DFT results

At the DFT (LDA) level, the In_Au^0 defect in TiAuIn2 (P4/mmm) (32-atom supercell, referenced to the pure elements) (remark: doubtful: it includes the strain energy of another functional's geometry) shows an energy of formation of 0.38 eV.
At the DFT-HSE06 level, a neutral Sc vacancy in Sc3Ru2In3 (P31m) (24-atom cell) shows a density of electronic states g(E) within roughly 0.4 eV on either side of the Fermi level of 0.528 states/eV per atom.